DFT results

orthorhombic ordered Zn<sub>0.5</sub>Hg<sub>0.5</sub>S in Pmn2<sub>1</sub>, orthorhombic, ε<sub>biax</sub> = +0.75% in the (001) plane / PBEsol+D3(BJ) / theoretical band gap 0.4 eV
tetragonal LaWN<sub>2</sub> in P4/mmm, tetragonal / HSE / theoretical band gap 0.0 eV